Formula & Symmetry & System & Method & Result \\
\hline
La2Pt3Si & R-3m & - & DFT-r2SCAN & net magnetic moment μ 0.0 μB/atom \\
Sc5HfC4 & C2/m & - & r2SCAN+rVV10 & K_0 122 GPa \\
In2Ti2O7 & C2/m & - & the study of doping limits (r2SCAN, against HSE06's band edges) & E_C − E_F at the n-type doping limit 0.29 eV; VBM-referenced Fermi energy at the hole-doping limit 2.09 eV \\
Cu2HgSnSe2S2 & C2 & compare: mixture & RPBE & GGA-RPBE energy gap 0.00 eV \\